DFT results

[HSE] α-quartz SiO₂: calculated Eg = 7.8 eV; vs experiment: band gap 9.0 eV (quartz, approximate)